Computed values

The (001) surface of GdLuO3 (Pnma) (5.6 Å film) was studied in DFT-HSE06, where its calculated band gap E<sub>g</sub> equals 4.14 eV.